Computed values

an O vacancy near the interface of amorphous Al2O3 on ZnO(11-20) (0.6 Å into the ZnO from interface 2, at a site bonded to 1 Al + 3 Zn) was studied in HSE06 (remark: one site in one model; this method missed its lab check), where its isotropic HFCC (67Zn) of the atom with the largest spin population, charge state +1 equals 281.8 MHz.